a fit to the RPA's screening (on r²SCAN's bands) predicts that As2O3 (P21) has a screening wave vector of 1.28 Å⁻¹.

r²SCAN gives cubic antiperovskite Na3HSe a bulk modulus B of 29 GPa.

r²SCAN gives V2Ru4ZnSn (113) (P4/mmm) a surface energy γ of 2.5 J m⁻².

r²SCAN predicts that ordered AuIn0.5Al0.5Te2 (I222) has a bulk modulus B of 15 GPa.

r²SCAN predicts that TaO2Br (Cmcm) (remark: without LO-TO splitting) has a highest Γ-point phonon frequency of 664 cm^-1.

r²SCAN+rVV10 gives Cs4BeBiAs (P2_1/m) an average volume per atom of 47 Å^3/atom.

r²SCAN+rVV10 predicts that CuCrS2 (R3m) has a mass per unit volume of 4.62 g/cc, an energy relative to competing phases of 14 meV atom⁻¹ and a crystal binding energy relative to isolated atoms of 4.28 eV atom⁻¹.

r²SCAN+rVV10 gives GaAsSe (P-3m1) a mass per unit volume of 5.12 g/cc, an energy relative to competing phases of 43 meV atom⁻¹, a crystal binding energy relative to isolated atoms of 3.37 eV atom⁻¹ and a total density of states (TDOS) at E_F of 0.06 per eV per atom.

r²SCAN+rVV10 predicts that the (011) surface of InSi2P (Pmm2) (remark: may be polar) has a surface energy γ of 1.1 J m⁻².

r²SCAN gives AlP (Pbam) a bulk modulus B of 84 GPa. Experiment gives AlP (F-43m) a bulk modulus of 95 GPa.

HSE06 with spin-orbit coupling gives HgW2Se4 (P-3m1) a computed band-gap energy of 0.8 eV.

r²SCAN gives Y2SbO4(AsO4) (P2/c) a formation enthalpy of -2.6 eV atom⁻¹.

r²SCAN+DMFT at 600 K with a fixed double counting gives MnCo2Al3 (P4/mmm) (double counting: fixed, bands: r2scan, kelvin: 600) a sensitivity of the electrical resistivity to a factor-of-ten decrease in the assumed scattering rate of 18 %, a DMFT power factor in the paramagnetic state at 600 K of 2.2 μW/(cm K²) and an electronic contribution to the thermal conductivity of the paramagnetic phase at 600 K (DMFT) of 10.3 W m⁻¹ K⁻¹.

r²SCAN predicts that Hf3Ru3SiAs2 (P-62m) has a magnetic moment per atom of 0.0 μB per atom.

Boltzmann equation in PET-MAD, on a structure that the potential relaxed and DFT didn't gives CaGa2GeN4 (Pmn2_1) (temperature: 300) an average κ_L at 300 K (MLIP, BTE) of 26.10 W m⁻¹ K⁻¹, a κ_ph at 300 K along the most thermally conductive direction, from the BTE using a machine learning potential (MLP) of 31.17 W m⁻¹ K⁻¹, a MLIP-BTE phonon thermal conductivity at 300 K, minimised over all directions of 19.83 W m⁻¹ K⁻¹, a max-to-min anisotropy ratio of the phonon thermal conductivity at 300 K from BTE calculations with a machine-learned force field of 1.57, an isotopically pure mean κ_L at 300 K (MLIP, BTE) of 26.98 W m⁻¹ K⁻¹ and an average phonon linewidth-to-frequency ratio at 300 K from the Boltzmann transport equation with a machine-learned interatomic potential of 0.71 %.

r²SCAN+rVV10 gives KTlIn2TeSe3 (C2/c) a formation enthalpy of -0.8 eV atom⁻¹.

HSE06 gives MgO2 (Pnnm) a HSE06 Raman shift of the most intense line of 998 cm^-1, a HSE06-calculated scattering efficiency S of the strongest Raman band above 50 cm⁻¹ of 115.4 10⁻⁹ per cm and steradian, a total Raman scattering efficiency above 50 cm⁻¹ (HSE06, LO modes excluded) of 227.8 10⁻⁹ per cm and steradian, a fraction of the total integrated Raman intensity in the strongest peak (HSE06) of 51 % and a highest Γ-point phonon frequency without LO–TO splitting (HSE06) of 1000 cm^-1.

HSE06 gives TlPbZrTaO6 (R3m) a computed band-gap energy of 3.0 eV.

r²SCAN predicts that PaTa2B3O12 (I4_1/amd) has an average volume per atom of 10 Å^3/atom.

r²SCAN gives ordered K0.625Na0.25Li0.125Si (P2_1) (temperature: 300) a largest principal value of the r2SCAN BTE lattice thermal conductivity tensor at 300 K of 0.49 W m⁻¹ K⁻¹, an isotropic average of the lattice thermal conductivity tensor at 300 K without isotopic disorder (phonon Boltzmann equation, r2SCAN meta-GGA) of 0.43 W m⁻¹ K⁻¹, a 4ph scattering rate Γ_4ph normalised by the total rate for heat-carrying modes at 300 K (BTE with r2SCAN force constants) of 13.0 %, a r2SCAN BTE mean free path Λ_50 at 50% thermal conductivity accumulation at 300 K of 6.8 nm, a lattice thermal conductivity along the a axis at 300 K from the Boltzmann transport equation with r2SCAN of 0.38 W m⁻¹ K⁻¹ and a κ_ph(300 K) parallel to b from the Peierls–Boltzmann equation at the r²SCAN level of 0.43 W m⁻¹ K⁻¹.

r²SCAN+U, with HSE06's ε∞ gives Ca4CrV3O12 (P-1) a highest phonon frequency at Γ with the non-analytical term correction of 817 cm^-1 and a maximum refractive index n over all polarization directions of 2.48.

r²SCAN gives MnHg2In4Sn2 (C2/m) a magnetic moment per atom of 0.0 μB per atom.

r²SCAN predicts that DyScHg2 (Fm-3m) has a formation enthalpy of -0.5 eV atom⁻¹.

r²SCAN+rVV10 gives LuBiSe2 (R-3m) a mass per unit volume of 7.69 g/cc, an energy relative to competing phases of 138 meV atom⁻¹, a crystal binding energy relative to isolated atoms of 4.40 eV atom⁻¹ and a total density of states (TDOS) at E_F of 0.16 per eV per atom.